Compound & Symmetry & System & Method & Distance between the Co-Co neighbours that the load stretches most (at 0% shear strain) [Å] & Distance between the Co-Co neighbours that the load stretches most (at 1.4% shear strain) [Å] & Distance between the Co-Co neighbours that the load stretches most (at 3.5% shear strain) [Å] & Distance between the Co-Co neighbours that the load stretches most (at 7% shear strain) [Å] & Distance between the Co-Co neighbours that the load stretches most (at 10.5% shear strain) [Å] & Distance between the Co-Co neighbours that the load stretches most (at 14% shear strain) [Å] \\
\hline
CoAl & Pm-3m & shear plane (123), shear direction [-1-11], remaining stresses zero & r2SCAN meta-GGA & 2.820 & 2.841 & 2.875 & 2.935 & 2.998 & 3.063 \\